reaction Fe(O₂CH)(g) + e⁻ → Fe(g) + O₂CH⁺(g, rearranged) + 2e⁻
functional: PBE0-D3(BJ)//ωB97X-D3(BJ)
remark: not checked against measurements; a ground state's spin is unsure
thermochemical threshold energy at 0 K: 11.40 eV

gas-phase DEA reaction GeH₂FCl + e⁻ → GeH₂Cl⁻ + F
functional: r2SCAN-D4//ωB97X-D3(BJ)
remark: not checked against measurements
thermochemical threshold energy at 0 K: 3.06 eV

NiPr₂⁻ formation from GeCl₃(NiPr₂) by gas-phase DEA with loss of neutral GeCl₃
functional: B2GP-PLYP-D3(BJ)//ωB97X-D3(BJ)
remark: not checked against measurements
thermochemical threshold energy at 0 K: 2.40 eV

gas-phase dissociative ionization e⁻ + TiCp(OH)3 → Ti(OH)3 + Cp⁺ + 2 e⁻
functional: PBE0-D3(BJ)//ωB97X-D3(BJ)
remark: not checked against measurements
thermochemical threshold energy at 0 K: 11.11 eV